Mg_Ni in a-Ni50Zr50 (mean over sites) was studied in DFT (r2SCAN) (remark: not checked against measurements; a learned potential made the glass; only 1 site gave a value; sites were chosen for an easy hop of the host's atom), where its binding energy to a neighboring Ni vacancy (positive = attractive) equals 0.26 eV and its ΔE‡ for the hop into a neighboring Ni vacancy equals 0.25 eV.
Within DFT (r2SCAN), P_Ni in a-Ni50Zr50 (mean over sites) (remark: not checked against measurements; a learned potential made the glass; only 2 sites gave a value; sites were chosen for an easy hop of the host's atom) is found to have a binding energy to a neighboring Ni vacancy (positive = attractive) of 0.19 eV and a ΔE‡ for the hop into a neighboring Ni vacancy of 1.12 eV.